Computed values

Cd2SSe in P-4m2, No. 115 / revPBE+D3(BJ) / Hill-averaged shear modulus G_H 12.92 GPa / aggregate Young's modulus Y (VRH) 35.90 GPa / c11 77.36 GPa / c12 35.66 GPa / c13 49.29 GPa
half-Heusler ScNiSb / DFT-LDA / Hill-averaged shear modulus G_H 75.78 GPa / aggregate Young's modulus Y (VRH) 189.1 GPa / c11 234.7 GPa / c12 70.28 GPa / c44 71.77 GPa
IrCu in P-1, No. 2 / PET-OMAD-S (machine-learned potential) / Hill-averaged shear modulus G_H 51.59 GPa / aggregate Young's modulus Y (VRH) 143.4 GPa / VRH Poisson's ratio 0.390 / longitudinal wave speed c_L in a polycrystal 4.263 km s⁻¹ / transverse sound velocity v_t of the polycrystalline aggregate 1.812 km s⁻¹ / Debye temperature from elastic constants 256.0 K
RbLaZr2S6 in P4/mmm, No. 123 / SevenNet-l3i5 (machine-learned potential) / Hill-averaged shear modulus G_H 30.37 GPa / aggregate Young's modulus Y (VRH) 80.38 GPa / c11 140.0 GPa / c12 34.40 GPa / c13 44.85 GPa / c33 156.1 GPa
TaAg3 in Pm-3m, on the lattice of TaRu3 / PET-OMAD-S (machine-learned potential) / Hill-averaged shear modulus G_H 43.02 GPa / aggregate Young's modulus Y (VRH) 124.2 GPa / c11 376.2 GPa / c12 356.0 GPa / c44 100.0 GPa / VRH Poisson's ratio 0.443
Mg3ZnO4 in P2/m, No. 10 / r2SCAN meta-GGA / Hill-averaged shear modulus G_H 116.5 GPa / aggregate Young's modulus Y (VRH) 285.5 GPa / VRH Poisson's ratio 0.225 / longitudinal wave speed c_L in a polycrystal 8.574 km s⁻¹ / transverse sound velocity v_t of the polycrystalline aggregate 5.108 km s⁻¹
NaLaHf2O6 in Cmmm, No. 65 / DFT (PBE) / Hill-averaged shear modulus G_H 93.35 GPa / aggregate Young's modulus Y (VRH) 231.9 GPa / VRH Poisson's ratio 0.242 / longitudinal wave speed c_L in a polycrystal 6.064 km s⁻¹ / transverse sound velocity v_t of the polycrystalline aggregate 3.537 km s⁻¹
WMoO4 in Pnc2 / SevenNet-0 (machine-learned potential) (remark: doubtful: it relaxed to a cell whose proportions differ from the given one's by over 8%) / Hill-averaged shear modulus G_H 47.67 GPa / aggregate Young's modulus Y (VRH) 130.4 GPa / VRH Poisson's ratio 0.368 / longitudinal wave speed c_L in a polycrystal 5.456 km s⁻¹ / transverse sound velocity v_t of the polycrystalline aggregate 2.496 km s⁻¹ / Debye temperature from elastic constants 361.5 K
HfCrN2 in P4/mmm, No. 123 / SevenNet-l3i5 (machine-learned potential) / Hill-averaged shear modulus G_H 74.00 GPa / aggregate Young's modulus Y (VRH) 201.4 GPa / c11 331.1 GPa / c12 193.6 GPa / c13 170.1 GPa / c33 446.5 GPa
Cs2LiGaI6 in P4/mmm, No. 123 / MACE-MPA-0 (machine-learned potential) / Hill-averaged shear modulus G_H 4.39 GPa / aggregate Young's modulus Y (VRH) 10.83 GPa / c11 26.38 GPa / c12 5.66 GPa / c13 4.10 GPa / c33 4.15 GPa
FePd3Cu3Al in P-4m2 / PET-OMat-S (machine-learned potential) / Hill-averaged shear modulus G_H 53.30 GPa / aggregate Young's modulus Y (VRH) 142.9 GPa / c11 189.8 GPa / c12 135.9 GPa / c13 124.3 GPa / c33 194.4 GPa
copper (Cu) / DFT (PBEsol) (remark: doubtful) / Hill-averaged shear modulus G_H 61.89 GPa / aggregate Young's modulus Y (VRH) 166.1 GPa / c11 217.0 GPa / c12 153.9 GPa / c44 96.86 GPa / VRH Poisson's ratio 0.342 [lab value: shear modulus 48.3 GPa (fcc), Young's modulus 117 GPa (bulk material), C11 168.4 GPa (fcc), C12 121 GPa (fcc, single crystal, 298 K), C44 75.5 GPa (fcc, single crystal, 298 K, adiabatic), Poisson's ratio 0.33 (polycrystal, cast)]
TaNbP2 in Pmm2, No. 25 / PET-OMat-S (machine-learned potential) / Hill-averaged shear modulus G_H 123.4 GPa / aggregate Young's modulus Y (VRH) 305.7 GPa / VRH Poisson's ratio 0.239 / longitudinal wave speed c_L in a polycrystal 6.439 km s⁻¹ / transverse sound velocity v_t of the polycrystalline aggregate 3.770 km s⁻¹ / Debye temperature from elastic constants 493.3 K
IrNiSi2 in Pmn21, No. 31 / PET-OMat-S (machine-learned potential) / Hill-averaged shear modulus G_H 83.09 GPa / aggregate Young's modulus Y (VRH) 216.9 GPa / VRH Poisson's ratio 0.305 / longitudinal wave speed c_L in a polycrystal 5.611 km s⁻¹ / transverse sound velocity v_t of the polycrystalline aggregate 2.971 km s⁻¹ / Debye temperature from elastic constants 414.8 K
spinel cadmium indate in Fd-3m, No. 227 / DFT (PBE) / Hill-averaged shear modulus G_H 44.32 GPa / aggregate Young's modulus Y (VRH) 119.1 GPa / c11 165.3 GPa / c12 107.2 GPa / c44 58.84 GPa
strontium hydride (SrH2) in Pnma, No. 62, constrained to the BaH2 lattice / DFT (PBEsol) / Hill-averaged shear modulus G_H 14.66 GPa / aggregate Young's modulus Y (VRH) 33.42 GPa / VRH Poisson's ratio 0.140 / longitudinal wave speed c_L in a polycrystal 3.514 km s⁻¹ / transverse sound velocity v_t of the polycrystalline aggregate 2.274 km s⁻¹
InGa4AlAs6 in P3m1, No. 156 / PET-MAD-S 1.6 (machine-learned potential) / Hill-averaged shear modulus G_H 36.67 GPa / aggregate Young's modulus Y (VRH) 92.05 GPa / c11 115.2 GPa / c12 41.79 GPa / c13 27.82 GPa / c33 138.8 GPa
hexagonal-diamond germanium / GFN1-xTB (tight binding) / Hill-averaged shear modulus G_H 32.15 GPa / aggregate Young's modulus Y (VRH) 83.64 GPa / c11 117.1 GPa / c12 53.51 GPa / c13 39.83 GPa / c33 129.3 GPa [lab value: Ge (Fd-3m): shear modulus 54.8 GPa, Young's modulus 132 GPa]
Cu2InGaO4 in P-3m1 / SevenNet-l3i5 (machine-learned potential) / Hill-averaged shear modulus G_H 43.37 GPa / aggregate Young's modulus Y (VRH) 118.0 GPa / c11 176.2 GPa / c12 89.32 GPa / c13 106.0 GPa / c33 396.5 GPa
Hg4SSe2Te in P3m1, No. 156 / MACE-MPA-0 (machine-learned potential) / Hill-averaged shear modulus G_H 13.25 GPa / aggregate Young's modulus Y (VRH) 35.74 GPa / c11 58.52 GPa / c12 33.99 GPa / c13 25.93 GPa / c33 65.28 GPa
AgSbS2 in R-3 / PET-MAD-S 1.6 (machine-learned potential) / Hill-averaged shear modulus G_H 12.36 GPa / aggregate Young's modulus Y (VRH) 32.40 GPa / c11 56.12 GPa / c12 25.65 GPa / c13 22.12 GPa / c33 26.88 GPa
CdZnO2 in P-6m2, No. 187 / MACE-MPA-0 (machine-learned potential) / Hill-averaged shear modulus G_H 21.88 GPa / aggregate Young's modulus Y (VRH) 61.77 GPa / c11 141.6 GPa / c12 123.9 GPa / c13 93.31 GPa / c33 150.0 GPa
TiTa in Cmmm, No. 65 / EAM (force field) / Hill-averaged shear modulus G_H 48.87 GPa / aggregate Young's modulus Y (VRH) 131.1 GPa / VRH Poisson's ratio 0.342 / longitudinal wave speed c_L in a polycrystal 4.372 km s⁻¹ / transverse sound velocity v_t of the polycrystalline aggregate 2.144 km s⁻¹ / Debye temperature from elastic constants 274.2 K
In2NP in P-4m2 / MACE-MPA-0 (machine-learned potential) / Hill-averaged shear modulus G_H 26.40 GPa / aggregate Young's modulus Y (VRH) 71.07 GPa / c11 123.6 GPa / c12 48.66 GPa / c13 64.65 GPa / c33 91.89 GPa